Compound, Symmetry, Case, Theory, Result
ZnBiSbTe4, -, two-dimensional (2D) nanosheet, DFT (PBEsol), directional harmonic mean hole mass ⟨1/mh*⟩⁻¹ 0.363 mₑ
KLaAsCl, R3m, -, DFT (PBEsol), electron effective mass 1.03 mₑ
tetragonal LaOF, P4/nmm, under uniaxial strain of -3.6% in the [110] direction, revPBE, calculated E_gap 4.58 eV
In2AlSb3, P-3m1, -, DFT (PBEsol), DOS near EF (about ±0.2 eV) 0.577 states/eV per atom
Cs2AgAlBr6, Fm-3m, -, HSEsol, calculated minimum direct band gap 2.271 eV
Pb2TiSnO6, R3m, -, DFT (PBE), crystallographic density Dx 8.360 g/cm3; average nearest-neighbour interatomic distance 2.086 Å; unit cell dimension a 5.733 Å; length of lattice vector c 14.17 Å; mean bond length between the Ti site and its 6 nearest neighbours 1.992 Å
SbGaSe2Te, R3m, -, PBE+D3(BJ), V/N 25.6 A^3/atom
CaCdC2O6, R-3, +1% biaxial strain parallel to (10-10), DFT (PBEsol), length of lattice vector c 16.65 Å; crystallographic density Dx 3.785 g/cm3; average nearest-neighbour interatomic distance 1.501 Å; shortest Ca–X distance (X in the first shell) 2.347 Å; longest Ca–neighbour distance in the first coordination sphere 2.359 Å; out-of-plane strain normal to (10-10) -0.976 %